| compound | case | functional | remark | core-level Hf 4f7/2 binding-energy shift (relative to the substrate's own line) [eV] |
|---|---|---|---|---|
| pristine monoclinic HfO2(-111) | surface Hf atom (bonded to 6 O, and to N of the adsorbate; 1.1 Å below the adsorbate-free surface's top heavy atom; one of 2 alike) beside the adsorbed product of the step Hf(NMe2)3* → Hf(NMe2)2* + NMe2* (earlier: Hf(NMe2)4 dissociates at its bond to NMe2), coverage 0.76 per nm² | HSE06 ΔSCF on r2SCAN+rVV10 geometries | its lab check passed, but had no case like this; the product may have lower forms; less sure for a transition metal in a compound | -0.29 |